Simulation summary

We ran HSE06 on AlCu2BSe4 [I-4] and found that its computed band gap is 2.67 eV.
When Fe6UGe6 [P6/mmm] is calculated with HSE12, the computed band gap is 0.00 eV.